Calculated properties

rigid-ion Morse (force field) run on Ba2TiSnO6 (P4/mmm, #123), +2% uniaxial strain along [001], other dimensions held finished: energy relative to the unstrained cell = 3.821 meV/atom, uniaxial stress, positive in tension = 4.425 GPa
HSE06@PBE run on NaAgS (I4/mmm, #139) finished: calculated smallest direct gap = 3.538 eV
r2SCAN run on Ta4GeC3 (P-43m, #215) finished: bulk modulus = 182 GPa
PW91 run on Co2AlSi2 (P-3m1) finished: density of states within about 0.2 eV of the Fermi level = 0.301 states/eV per atom
SevenNet-0 (machine-learned potential) run on Zr4S5Se3 (Cm) finished: volume = 25.0 Å³ per atom
PET-MAD-S 1.6 (machine-learned potential) run on LaAl2Ge2 (P-3m1, #164), +0.75% biaxial strain in the (0001) plane finished: lowest optical phonon at the zone centre (negative if imaginary) = 93.81 cm⁻¹
PBE+U run on Cu2MnNiF7 (Imma) finished: volume = 12.7 Å³ per atom
PBE+D3(BJ) run on VMoS2Se2 (P3m1, #156), +1.5% biaxial strain in the (0001) plane finished: volume = 18.5 Å³ per atom
PBEsol run on K2MnCoF6 (P4/mmm), +2.4% uniaxial strain along [100] (remark: not the ground state) finished: volume = 13.9 Å³ per atom
PBEsol run on TiNbSi2 (Immm), -3.6% uniaxial strain along [010] finished: calculated band gap = 0.00 eV
PBE run on KAu3S2 (C2/m), +2.25% uniaxial strain along [001], other dimensions held (remark: doubtful: it relaxed to a cell whose proportions differ from the given one's by over 8%) finished: mean electron mass = 0.37 electron masses
PBEsol run on ScZnInO4 (R3m, #160), +1% biaxial strain in the (0001) plane finished: lattice constant a = 3.435 Å, lattice constant c = 26.20 Å, density = 5.382 g/cm³, mean distance to the nearest neighbour = 2.037 Å, shortest distance from In to its first shell of neighbours = 2.215 Å, longest distance from In to its first shell of neighbours = 2.246 Å
GFN1-xTB (tight binding) run on Mo4Se5S3 (Cm, #8), +1% uniaxial strain along [010] finished: volume = 19.3 Å³ per atom
r2SCAN run on HfZrSn2Se8 (C2, #5) (remark: doubtful) finished: hole mass (harmonic mean over directions) = 0.688 m_e
SevenNet-0 (machine-learned potential) run on MgZn4O5 (R3m, #160), +1% biaxial strain in the (0001) plane finished: energy relative to the unstrained cell = 1.765 meV/atom, mean in-plane stress, positive in tension = 2.268 GPa
PBEsol run on CuAl5 (P-3m1, #164), on the lattice of TiAl5 finished: mean distance to the nearest neighbour = 2.743 Å, mean distance from the Cu site to its 12 nearest neighbours = 2.743 Å